{"compound": "WVC2", "space_group": "Pmm2", "system": "-0.75% biaxial strain in the (100) plane", "method": "PBE", "volume [Å3/atom]": 9.8}
{"compound": "Ti2SnSiO8", "space_group": "Pmmm", "method": "PBEsol", "volume [Å3/atom]": 10.3}